At the r²SCAN+rVV10 level, Hf(NMe2)4 adsorbed on fluorinated monoclinic HfO2(-111), with 18.3 F per nm² (coverage 0.76 per nm², intact) (remark: the surface is metastable, as it has a lower form; a bond of the surface opens) shows a Bader charge on the adsorbate (net, positive for electron loss) of 0.46 e and a VL shift upon adsorption of -2.29 eV.
According to LDA on r²SCAN+rVV10 geometries, the 180° domain wall parallel to (11-20) in BN (wurtzite, P6_3mc) (armchair IDB, ε11 = ε22 = +4% (3 = polar axis)) (remark: not checked against measurements) has a wall energy of 820 mJ/m² and an areal energy barrier for rigid domain-wall motion by one step of 926.0 mJ/m².
According to r2SCAN meta-GGA, molybdenum in Im-3m (under (112)[11-1] shear, all other stress components relaxed) has an effective elastic constant of the slowest sound wave at shear strain γ = 21% of 36.4 GPa and an effective elastic constant of the slowest sound wave at shear strain γ = 24.5% of 41.8 GPa.
At the r2SCAN meta-GGA level, V_O with added H near the a-Al2O3/a-SiO2 interface (0.6 Å into the a-Al2O3 from interface 1) (remark: one site in one model; includes a wider rearrangement of the stack; not checked against measurements) shows a binding energy of H relative to a free H atom (positive if bound), charge state +1 before and after binding of 5.17 eV, an energy released on binding a free H atom, with the Fermi level at mid-gap of amorphous Al2O3 of 4.25 eV and an energy gain on capture of a free H atom (positive if bound), Fermi level at the a-Al2O3 conduction band minimum of 2.90 eV.
According to r2SCAN meta-GGA, the (In(Ge) + H(i)) complex in diamond-cubic germanium (at the measured lattice, charge 0, Cs symmetry, atom: the defect's H, with 1 Ge and 1 In as neighbours) (remark: the cell may be too small) has a Ge–H–In bond angle of 144 deg.
According to GGA-PBEsol, the band of the wag of NH2 bonded to Hf and Si (the higher in wavenumber of 2 such; one mode per cell) at the reacting site after the step N-H* + HfCl4 → N-HfCl3* + HCl on (101) facet of SiO2 (α-cristobalite) terminated by NH2 at an areal density of 4.9 nm⁻² (supercell cross-section 1.6 nm²) (remark: such values missed their lab check in r2SCAN+rVV10; one of several forms of this termination; the product may have lower forms) has a harmonic wavenumber of 929 cm⁻¹.
According to r2SCAN meta-GGA, an O atom (bonded to 1 Ga and 2 Zn; to 1 Ga and 3 Zn without the defect; 3.91 Å from the defect) at interstitial H (charge -1; as a hydroxyl; nearest metals Ga at 2.4 Å, Zn at 2.6 Å, Ga at 2.6 Å, In at 2.7 Å and In at 2.9 Å) in amorphous InGaZnO4 (cooled at 3 K/ps) (remark: not checked against measurements; a learned potential made the glass; metals trap two of the electrons, and in HSE06 such forms are almost never as stable as charge +1; includes a lasting rearrangement of the glass; without the cell's charged background, about 0.2 eV higher per unit of positive charge; with the core hole its sign may differ) has a ΔEB(O 1s, initial state) with respect to the pristine-film O average of -0.49 eV and an initial-state oxygen 1s core-electron binding energy minus that of the same atom without the defect of -0.21 eV.
At the r²SCAN+rVV10 level, a slab model of the orthorhombic Pca21 Hf0.5Zr0.5O2 (111) surface (free-standing, 5 cation layers) (spontaneous polarization along c, Hf/Zr/Hf/Zr plane sequence, top and bottom surfaces each with 1 HCl added per 45 Å²) (remark: the same calculation in HSE06 missed its lab check; sensitive to the arrangement of H; the k-mesh can miss a band edge) shows an ionization energy from the bulk VBM at the positive polar surface of 7.43 eV and a bulk-based ionization potential (IP) of the negative polar face of 9.03 eV.
According to r²SCAN with HSE06 band edges, Mg(i) in fluorite calcium difluoride (each chemical potential set to the energy per atom of the pure element) (remark: a lower state may be missing; not checked against measurements) has an energy of defect formation with the Fermi level at the gap centre of -1.07 eV and a most stable charge state with the Fermi level at midgap of 2 e.
According to r²SCAN+rVV10, SiMe3(NHSiMe3) adsorbed on a free monolayer of MoS2 (molecular adsorption, coverage 0.72 nm⁻²) has a Bader charge on the adsorbate (net, positive for electron loss) of 0.00 e and a VL shift upon adsorption of 0.02 eV.
At the scalar-relativistic MP2 level, a single gas-phase pair of neutral Al and Ar atoms (head-on impact, CM-frame energies, lowest electronic state obtained) (remark: not checked against measurements) shows a closest-approach distance at 1 eV of 2.243 Å, a closest-approach distance at 3 eV of 1.876 Å, a closest-approach distance at 10 eV of 1.527 Å, a closest-approach distance at 30 eV of 1.243 Å, a closest-approach distance at 100 eV of 0.919 Å and a closest-approach distance at 300 eV of 0.635 Å.
According to harmonic transition-state theory on rev-vdW-DF2, the formation of Al(N(CH3)2)* and one Br adatom from Al(N(CH3)2)Br* on the Al-terminated (110) surface of γ-phase TiAl (remark: this method missed its lab check on barriers) has a log10 of the forward rate constant in s⁻¹ at 200 °C of 4.8, a log10 of the forward rate constant in s⁻¹ at 300 °C of 6.2, a log10 of the forward rate constant in s⁻¹ at 400 °C of 7.1 and a log10 kb (s⁻¹ per site, unit coverages) at 300 °C of 12.7.
At the transition-state theory on r²SCAN+rVV10 level, the reaction RuO4 → RuO3* + O* at a full inhibitor layer of HCOOH (bound by HCOOH → CHO2* + ½ H2; 5.6 per nm²), less one molecule per cell, on clean (100)-oriented TiN surface (lateral cell area 1.78 nm², under 10 Pa of gas) (remark: not checked against measurements; the product can fall back, so it assumes a further step that takes 1 s; with estimated vibrations) shows a log10 of the net turnover frequency in s⁻¹ at 150 °C, neglecting competing reactions of -7.1, a log10 of the net turnover frequency in s⁻¹ at 250 °C, neglecting competing reactions of -5.5 and a log10 of the net turnover frequency in s⁻¹ at 350 °C, neglecting competing reactions of -4.5.
According to optB88-vdW//r²SCAN+rVV10, the reaction Ru(tmm)(CO)3 → C7H5O3Ru* + H* (by C-H scission; Ru(tmm)(CO)3 = tricarbonyl(trimethylenemethane)ruthenium) on amorphous RuO2 film on Ru(0001) bearing 3.8 OH/nm² (model of the native oxide on Ru) (simulation cell cross-section 1.57 nm²) (remark: r2SCAN+rVV10 missed its lab check on barriers; includes a change of the surface's moments; its electronic state is in doubt; one patch of a glass that a learned potential made; the adsorbed molecule has a nearly broken bond) has an energy barrier with respect to the adsorbed state of 1.26 eV.
According to GGA-PBEsol, Be-doped m-HfO2 (P21/c), 6.25 cat% Be, with 3.12% compensating O vacancies (unstressed, disorder represented by a single Hf30Be2O62 quasirandom cell) (remark: not checked against measurements) has an energy difference from the polar Pca2_1 phase, E − E(Pca2_1) of -64.3 meV per formula unit.
At the binary-encounter-Bethe (BEB) theory on Hartree-Fock orbitals with an ωB97M-V threshold level, gaseous GaMe(OEt) (name: ethoxo(methyl)gallium) (remark: not checked against measurements) shows a total electron impact ionisation cross-section at 50 eV of 12.0 Å², a total electron impact ionisation cross-section at 70 eV of 12.9 Å², a total electron impact ionisation cross-section at 100 eV of 12.7 Å², a total electron impact ionisation cross-section at 200 eV of 10.3 Å², a total electron impact ionisation cross-section at 500 eV of 6.31 Å² and a total electron impact ionisation cross-section at 1000 eV of 3.93 Å².
According to r²SCAN+rVV10//rev-vdW-DF2, the reaction Ir(CH2CHCH2)(CO)3(g) + 2 Al(CH3)2Cl(g) → IrAl(s) + Al(CH3)Cl2(g) + CH3CHCH2(g) + 3/2 C2H2(g) + 3 CO(g) + 5/2 H2(g) (remark: this method missed its lab check, putting depositions too far uphill) has a ΔEel for the reaction of 4.81 eV, a reaction free energy ΔG(T = 200 °C, pi = 1 bar for each gas) of 0.60 eV, a reaction free energy ΔG(T = 300 °C, pi = 1 bar for each gas) of -0.14 eV and a reaction free energy ΔG(T = 400 °C, pi = 1 bar for each gas) of -0.88 eV.
According to r2SCAN meta-GGA, an O atom (bonded to 2 In and 1 Ga; 3.39 Å from the defect) at an O vacancy (charge +2; the missing O was bonded to 2 Ga and 1 Zn; nearest metals Ga at 2.1 Å, Zn at 2.4 Å, Zn at 3.1 Å, Ga at 3.2 Å and Zn at 3.5 Å) in amorphous In-Ga-Zn oxide (In:Ga:Zn = 1:1:2) (remark: not checked against measurements; a learned potential made the glass; without the cell's charged background, about 0.2 eV higher per unit of positive charge; with the core hole its sign may differ) has a ΔEB(O 1s, initial state) with respect to the pristine-film O average of 0.09 eV and an initial-state oxygen 1s core-electron binding energy minus that of the same atom without the defect of 0.22 eV.
At the ωB97M-V//ωB97X-D3(BJ) level, gaseous WF4(SH) (name: tetrafluoro(sulfanyl)tungsten) (remark: not checked against measurements) shows an adiabatic IP of 8.94 eV.
According to r²SCAN ΔSCF, B on Si's site next to interstitial F in diamond cubic Si in Fd-3m (charge 0, atom: Si with 1 F at 1.77 Å, 1 B at 2.01 Å and 2 Si at 2.37 Å, 1.8 Å from the defect) (remark: such values missed their lab check; one k-point can split like atoms by about 0.3 eV; the frozen core may make Si's shifts 10 to 20% too large) has a Si 2p BE shift vs. pristine crystal of 1.23 eV, an initial-state contribution to the Si 2p core-level shift relative to the perfect crystal of 1.03 eV and a ΔEB(Si 2p) due to final-state effects (vs. the pristine host) of 0.20 eV.
According to rev-vdW-DF2, HCOOH on the 0.25 ML hcp-O (2×2) precovered Ru(0001) surface (molecular adsorption, coverage 0.99 nm⁻²) has a length of the shortest adsorbate-to-surface O-Ru bond of 2.16 Å.
At the r2SCAN meta-GGA level, As(Be) in wurtzite beryllium monoxide in P63mc shows a number of unpaired electrons per defect of charge +3 of 0.0, a number of unpaired electrons per defect of charge +2 of 1, a number of unpaired electrons per defect of charge +1 of 0.0, a number of unpaired electrons per defect of charge 0 of 1, a number of unpaired electrons per defect of charge -1 of 0.0 and a number of unpaired electrons per defect of charge -3 of 0.0.
At the ωB97M(2)//PBE0-D3(BJ) level, the gas-phase reaction AlH2(iBu) → AlH + isobutane (remark: not checked against measurements) shows a single-step enthalpy barrier at 298 K of 307.7 kJ/mol.
At the PBE0-D3(BJ)//ωB97X-D3(BJ) level, the gas-phase dissociative ionization e⁻ + RuF(NH2) → Ru(NH2)⁺ + F + 2 e⁻ (remark: not checked against measurements) shows a 0 K thermochemical limit for the reaction of 12.19 eV.
According to PBEsol on r²SCAN+rVV10 geometries, Al in place of Hf at the 180° domain wall on (010) in polar orthorhombic (Pca21) HfO2 (with the tetragonal pattern reversed and the polar layers in register, which is locally Pbca, charge -1, defect at (0, 0, 0) of the non-polar parent's cell, one defect per 53 Å² of wall) (remark: not checked against measurements; uncorrected for its images' field, which can attract the wall) has a binding energy between defect and domain wall, Eb > 0 for attraction of 0.010 eV and an abs(E_domain 1 − E_domain 2) of the defect of 0.001 eV.
According to rev-vdW-DF2, SiH3SiH adsorbed on Si-terminated ZrSi2(021) (axes c < a < b) (remark: this method missed its lab check; a bond is so stretched that an adsorbate may be little more than its pieces) has a formation energy with SiH4(g) and H2(g) as reference states of -1.23 eV.
According to ωB97M-V without VV10//ωB97X-D3(BJ), gaseous ZnCl(NC4H8) (name: chloro(pyrrolidino)zinc) (remark: not checked against measurements) has an electronic contribution to the mean static polarizability of 14.0 Å³.
According to harmonic transition-state theory on rev-vdW-DF2, the reaction CH2NHC* → CHNHC* + H* on Ni(111) (remark: this method missed its lab check on barriers) has a log10 of the forward rate constant in s⁻¹ at 200 °C of 7.1, a log10 of the forward rate constant in s⁻¹ at 300 °C of 8.2, a log10 of the forward rate constant in s⁻¹ at 400 °C of 9.0 and a log10 kb (s⁻¹ per site, unit coverages) at 300 °C of 7.9.
According to ωB97X-D3(BJ), the product complex of the gas-phase protolysis Cu(Me-amd) + HCl → CuCl + HMe-amd (singlet; HMe-amd: N,N'-dimethylacetamidine, Me-amd: N,N'-dimethylacetamidinate) has a r_Cu–N (bond cleaved in the reaction) of 1.92 Å, a Mayer bond order of the Cu–N bond broken in the reaction of 0.58, a r_H–Cl (bond cleaved in the reaction) of 5.91 Å, a Mayer bond order of the H–Cl bond broken in the reaction of 0.00, a r(Cu–Cl) for the bond made in the reaction of 2.11 Å and a Cu–Cl Mayer BO (bond made in the reaction) of 0.94.
At the r²SCAN on r²SCAN+rVV10 geometries level, the reaction C=C + HF → C(F)-CH of one molecule with one C=C bond in hydrogenated amorphous carbon (a-C:H, 36 at.% H, C96H54 cell) (at one 1.34 Å bond picked for a low transition state, with the attacked C bonded to 3 C, and the double bond's other C to 1 H and 2 C at angles of 116° and 128° to the bond) (remark: not checked against measurements; the glass is a bond-switching model) shows an E(pre-reaction complex) − E(empty glass) − E(free molecule) of -0.26 eV.
According to HISS, Si_2O≡Si dangling bond near the Si(001)/HfO2 interface (0.4 Å into the Si from interface 1, the upper (001) face of Si against HfO2, total charge 0, reaction: Si-H → bare Si + H on a nearby anion) (remark: one path at one site in one model; the products have a lower arrangement; the same calculation in HSE06 missed its lab check) has a reverse energy barrier of 0.24 eV and a reaction energy ΔEr (EFS − EIS) of 1.73 eV.
According to r²SCAN ΔSCF on r²SCAN+rVV10 geometries, a C atom (bonded to O and Fe; the lower in binding energy of 2 such; one of 3 alike) of gaseous pentacarbonyliron (Fe(CO)5) (free molecule) has a C 1s BE (vs. E_vac, one-point calibration to experiment) of 293.77 eV, a ΔBE(C 1s) vs. gas-phase CH4 (reference C bonded to 4 H) of 2.93 eV, an initial-state part of BE(C 1s) − BE(1s of C bonded to 4 H in CH4 gas) of 4.27 eV and a final-state effect on the C 1s core-electron binding energy shift from C bonded to 4 H in gaseous CH4 of -1.34 eV.